Simulation summary

sulphur trioxide [No. 14], +3% biaxial strain in the (010) plane by PET-OMAD-S+D3(BJ) (machine-learned potential) (remark: without LO-TO splitting) → highest Γ-point phonon frequency 1482 cm⁻¹